## tetragonal BaSrCl4 [P4/mmm], ε_biax = +2.4% in the (110) plane
HSE06 results
lattice strain perpendicular to the (110) planes: -1.357 %

## tetragonal YMn2Co2 [I4/mmm], ε_biax = +0.5% in the (110) plane
r²SCAN results
remark: doubtful
lattice strain perpendicular to the (110) planes: -0.363 %

## Ta2Co [I4/mcm], -2% biaxial strain in the (110) plane
r²SCAN results
lattice strain perpendicular to the (110) planes: 2.276 %

## tetragonal RuO2 [P42/mnm], ε_biax = +1% in the (110) plane
r²SCAN results
lattice strain perpendicular to the (110) planes: -0.484 %